CdSrBa$_{2}$Te$_{4}$ [No. 10]
functional: M06-2X
theoretical band gap: 3.90 eV

C$_{4}$H$_{4}$O$_{2}$ [No. 2], at 4 GPa
functional: DSH
theoretical band gap: 6.82 eV

Bi$_{2}$AuCuBa$_{4}$ [No. 123]
functional: HSE12s
theoretical band gap: 0.35 eV

In5PSb4 [R3m]
functional: DFT-LDA
theoretical band gap: 0.00 eV

Pb$_{5}$SO$_{8}$ [No. 14], +1% biaxial strain parallel to (001)
functional: mTASK
theoretical band gap: 3.91 eV

Si$_{3}$Ge$_{4}$ [No. 12]
functional: DFT-LDA
theoretical band gap: 0.46 eV

Os$_{3}$W [No. 59]
functional: AM05
theoretical band gap: 0.00 eV

AgW [No. 221], at 12 GPa
functional: r2SCAN meta-GGA
theoretical band gap: 0.00 eV

InSn$_{3}$N [No. 221]
functional: r2SCAN meta-GGA
theoretical band gap: 0.00 eV

CaBa$_{2}$Te$_{3}$ [No. 164]
functional: HSE06 hybrid DFT
theoretical band gap: 2.22 eV

PbTiSr$_{2}$O$_{6}$ [No. 146], with the lattice vectors of Sr$_{2}$ZrPbO$_{6}$
functional: CAM-B3LYP
theoretical band gap: 5.81 eV

NbPbS$_{3}$ [No. 221]
functional: HSE06 hybrid DFT
theoretical band gap: 0.00 eV
measured: NbPbS3 (tetragonal): band gap = 0 eV (a metal, no gap)